## trigonal Ta₄V₅WC₅ (P3m1, #156)
PBEsol results
incompressibility: 253 GPa

## monoclinic Nb₂Al₃ (C2/m, #12), (110) surface, 9.7 Å film
optB86b-vdW results
electronic DOS in a window of about ±0.2 eV centered on the Fermi energy: 0.615 states/eV per atom